DFT results

Crystal; Space group; System; Theory; Remark; Lowest plasmon energy (best-conducting or mean polarization) [eV]
Y6CoBi2; #44; -; r²SCAN+rVV10, for the best-conducting or the mean polarisation; -; 13.44
SrCuGe3; #107; -; r²SCAN, for the best-conducting or the mean polarisation; -; 14.17
TiV2N; P4/nmm; -; r²SCAN, for the best-conducting or the mean polarisation; above a zero of ε1 at 1.94 eV that is too damped to count; 12.24
Nd6Zn5; #139; -; r²SCAN, for the best-conducting or the mean polarisation; above a zero of ε1 at 1.30 eV that is too damped to count; 12.07
C16 Zr2Ni; I4/mcm; -; r²SCAN, for the best-conducting or the mean polarisation; -; 16.80
Sc3Al; #194; -; r²SCAN, for the best-conducting or the mean polarisation; above a zero of ε1 at 0.58 eV that is too damped to count; 13.57
Ni5InAs; #123; -; r²SCAN, for the best-conducting or the mean polarisation; above a zero of ε1 at 0.34 eV that is too damped to count; 14.90
MgTi4O8; F-43m; wavelength: 633, thickness: 10; PBEsol, for the best-conducting or the mean polarisation; above a zero of ε1 at 0.75 eV that is too damped to count; 11.42
ScCuSi; #189; -; r²SCAN, for the best-conducting or the mean polarisation; above a zero of ε1 at 0.53 eV that is too damped to count; 16.54
ZrCuGeAs; #129; -; r²SCAN, for the best-conducting or the mean polarisation; above a zero of ε1 at 1.24 eV that is too damped to count; 18.04
La3Ta2N6; #139; -; r²SCAN, for the best-conducting or the mean polarisation; -; 1.20
Sc6Ni2Cd; #71; wavelength: 210, thickness: 10; r²SCAN, for the best-conducting or the mean polarisation; above a zero of ε1 at 0.54 eV that is too damped to count; 13.01
HoMn2; P63/mmc; -; r²SCAN, for the best-conducting or the mean polarisation; -; 14.05
Y2NiZn; P21/m; -; r²SCAN, for the best-conducting or the mean polarisation; above a zero of ε1 at 4.82 eV that is too damped to count; 13.23
Sc4BSe3; #65; -; r²SCAN, for the best-conducting or the mean polarisation; above a zero of ε1 at 0.88 eV that is too damped to count; 18.14
Nd3CuO; #63; -; r²SCAN, for the best-conducting or the mean polarisation; above a zero of ε1 at 0.92 eV that is too damped to count; 11.98
eta-Zr3V3N; -; -; r²SCAN, for the best-conducting or the mean polarisation; above a zero of ε1 at 1.44 eV that is too damped to count; 17.37
Sc2HfN3; Immm; wavelength: 633, thickness: 10; PBEsol, for the best-conducting or the mean polarisation; -; 1.96
Ta3In; #123; -; r²SCAN, for the best-conducting or the mean polarisation; above a zero of ε1 at 0.83 eV that is too damped to count; 19.52
Sc12Co5Al; #71; -; r²SCAN, for the best-conducting or the mean polarisation; above a zero of ε1 at 0.50 eV that is too damped to count; 13.15
TaAlB; #63; -; r²SCAN, for the best-conducting or the mean polarisation; above a zero of ε1 at 1.58 eV that is too damped to count; 21.02
BaNb7O9; #123; -; r²SCAN, for the best-conducting or the mean polarisation; above a zero of ε1 at 0.63 eV that is too damped to count; 13.33
Zr2Fe3Si; #194; -; r²SCAN, for the best-conducting or the mean polarisation; above a zero of ε1 at 0.44 eV that is too damped to count; 18.26
SmCuAl; P-62m; -; r²SCAN, for the best-conducting or the mean polarisation; above a zero of ε1 at 1.19 eV that is too damped to count; 13.98
BaZr4S8; #166; -; r²SCAN, for the best-conducting or the mean polarisation; -; 1.33
Sc2Mo; P4/nmm; -; r²SCAN+rVV10, for the best-conducting or the mean polarisation; above a zero of ε1 at 1.90 eV that is too damped to count; 11.69
Ti3AlO; Cmcm; -; r²SCAN, for the best-conducting or the mean polarisation; above a zero of ε1 at 1.33 eV that is too damped to count; 16.58
AcCu2Al5; #71; -; r²SCAN, for the best-conducting or the mean polarisation; above a zero of ε1 at 1.13 eV that is too damped to count; 13.86
Fe3Co3Si2; #160; -; r²SCAN, for the best-conducting or the mean polarisation; -; 1.10
Nb8Mo; Fmmm; -; r²SCAN+rVV10, for the best-conducting or the mean polarisation; above a zero of ε1 at 2.40 eV that is too damped to count; 10.82
Sc4CSb2; #139; -; r²SCAN, for the best-conducting or the mean polarisation; above a zero of ε1 at 1.58 eV that is too damped to count; 15.98
MAX-phase Hf2SnN; -; -; r²SCAN, for the best-conducting or the mean polarisation; above a zero of ε1 at 1.99 eV that is too damped to count; 16.59